First-principles data

| Crystal | Symmetry | System | measured | Theory | Remark | Result |
|---|---|---|---|---|---|---|
| CuRh$_3$ | P$\bar{6}$m2 | (11$\bar{2}$0) surface, 8.0 Å film | - | HSE12 | - | calculated band gap 0.00 eV |
| Al$_4$GaCu$_7$ | P$\bar{1}$ | (001) surface, 19.0 Å film | - | HSE06 | - | calculated band gap 0.00 eV |
| Cu$_3$Na$_3$P$_2$Se$_7$S | P1 | - | - | PBEsol | - | energy of formation -0.43 eV/atom |
| Zn$_3$MgO$_4$ | Cmcm | Li at the Mg position, 1 in 4 | - | r²SCAN | - | lattice constant a 7.803 Å; lattice constant b 7.771 Å; lattice constant c 6.448 Å; mean distance from the doped site to its 4 nearest neighbours 1.978 Å; change in volume per atom -0.971 % |
| NbTa$_2$K$_3$O$_9$ | Cmmm | - | - | r2SCAN+rVV10 | - | calculated widest gap near the Fermi level 2.346 eV; calculated gap between filled and empty levels 2.346 eV |
| ZnPd$_3$Ca$_2$ | R$\bar{3}$m | neutral antisite Pd on the Zn sublattice, 24-atom cell | - | rMS-RPBEl | - | density of states within about 0.4 eV of the Fermi level 0.371 states/eV per atom |
| Zn$_2$Cu$_7$Y$_3$ | C2/m | Ta at the Y position (16-fold site), 1 in 9 | - | HSE06 | - | density of states within about 0.4 eV of the Fermi level 0.478 states/eV per atom |
| PbIn$_2$HgI$_2$Cl$_2$ | Cm | - | - | PBEsol | - | mean electron mass 0.32 m_e |
| CdCaBaPAs | Cmc2$_1$ | - | - | PET-OMAD-S (machine-learned potential) | - | shear modulus (Hill average) 27.33 GPa; Young's modulus (Hill average) 67.79 GPa; Poisson's ratio (Hill average) 0.240; longitudinal speed of sound in a polycrystal 4.022 km/s; transverse speed of sound in a polycrystal 2.352 km/s; elastic Debye temperature 260.1 K |
| Hg2Zn3Se4Te | Imm2 | (010) surface, 6.3 Å film | - | GAM | - | ionization energy 4.74 eV |
| Ba2TiO4 | P21/c | Hf substituting for Ti, 1 in 4 | - | r²SCAN | - | calculated widest gap near the Fermi level 4.684 eV; calculated gap between filled and empty levels 4.684 eV |
| rhombohedral Sb$_2$Te$_3$ | R$\bar{3}$m | Ni at the Sb position, 1 in 14 | - | r2SCAN0 | doubtful: the k-mesh, or the interpolation on it, may be too coarse | net spin moment of the cell 3 μB |
| ScClI$_2$ | C2/m | - | - | HSE06+D3 | - | volume 37.4 Å³/atom |
| In$_3$S$_4$ | I4$_1$/amd | Bi at the In position (4-fold site), 1 in 12 | - | r²SCAN | - | lattice constant a 7.749 Å; lattice constant c 11.40 Å; mean distance from the doped site to its 4 nearest neighbours 2.724 Å; change in volume per atom 1.530 % |
| Al$_2$Pd$_4$YLa | P$\bar{6}$m2 | - | - | vdW-DF3-opt1 | - | density of states within about 0.4 eV of the Fermi level 0.548 states/eV per atom |
| orthorhombic SrSnO3 | Pnma | Zr substituting for Sn, 1 in 8 | undoped SrSnO3 (orthorhombic perovskite, Pnma): band gap 4.27 eV (indirect) | sX-LDA | - | calculated widest gap near the Fermi level 3.894 eV; calculated gap between filled and empty levels 3.894 eV |
| Zn$_4$SeTe$_3$ | P$\bar{4}$3m | neutral antisite Te on the Se sublattice, 32-atom cell, from the pure elements | - | LDA | doubtful: it includes the strain energy of another functional's geometry | defect formation energy 0.29 eV |
| CrTi$_4$C$_2$N$_3$ | R3m | S at the N position (site 1 of 3), 1 in 12 | - | HISS | doubtful | net spin moment of the cell 9.065 μB |
| ZnCd$_2$MgSe$_4$ | P$\bar{4}$2m | neutral antisite Zn on the Cd sublattice, 32-atom cell, from the pure elements | - | PBEsol | - | defect formation energy -0.13 eV |
| MoW$_2$Ge$_3$Si$_3$ | I4mm | (110) surface, 6.9 Å film | - | r²SCAN | - | work function 4.33 eV |
| CuMnZr$_2$ | P4/mmm | (110) surface, 9.0 Å film | - | BLYP | - | calculated band gap 0.00 eV |
| Mn$_2$AsSb | P$\bar{6}$m2 | (11$\bar{2}$0) surface, 3.7 Å film | - | r²SCAN | doubtful | spin polarisation near the Fermi level 23.29 % |
| Pt$_3$W | Pmmn | (001) surface, 9.7 Å film | - | HSEsol+SOC | doubtful: it includes the strain energy of another functional's geometry | surface energy 2.28 J/m2 |
| Al$_3$PtTi$_2$ | P6$_3$/mmc | - | - | MACE-MPA-0 (machine-learned potential) | - | shear modulus (Hill average) 67.34 GPa; Young's modulus (Hill average) 170.9 GPa; elastic constant C11 210.6 GPa; elastic constant C12 63.09 GPa; elastic constant C13 88.55 GPa; elastic constant C33 211.0 GPa |